DFT results

compound  space group  theory  remark  mixing enthalpy with respect to Imm2 In5P2Sb3 and Imm2 Al5P2Sb3 [meV/atom]
monoclinic ordered Al0.2In0.8P0.4Sb0.6  No. 8  HSE12s  doubtful: it includes the strain energy of another functional's geometry  13.37
orthorhombic ordered Al0.8In0.2P0.4Sb0.6  No. 44  HSE  doubtful: it includes the strain energy of another functional's geometry  12.95